Calculated properties

In5AlP4Bi2 (space group P3m1) by GGA-PBEsol -> density of states within about 0.4 eV of the Fermi energy 0.202 states/eV per atom, Hill shear modulus 17.07 GPa, E_VRH 46.26 GPa, single-crystal elastic constant C11 79.71 GPa, single-crystal elastic constant C12 39.21 GPa, single-crystal elastic constant C13 37.97 GPa
Hf2RuCu (space group Fm-3m), -1.6% strain applied along the [110] axis by PET-OMAD-S (machine-learned potential) -> E_strain 1.734 meV per atom, applied uniaxial stress (σ > 0 for tension) -2.088 GPa
MgZn2S2Te (space group Imm2), -2.4% strain applied along the [100] axis by PET-OMAD-S (machine-learned potential) -> E_strain 3.174 meV per atom, applied uniaxial stress (σ > 0 for tension) -1.856 GPa
YTiAl4 (space group F-43m) by GGA-PBEsol -> V/N 18 Å3/atom